Calculations on Hg$_2$NiO$_6$Te [#148] with SOGGA (remark: not the ground state) yield a largest local spin magnetic moment μ$_{spin}$ of 1.562 μB.